First-principles data

r2SCAN gives Cu1 O4 Ru1 (Cmmm, orthorhombic) a volume of 10.1 Å³ per atom.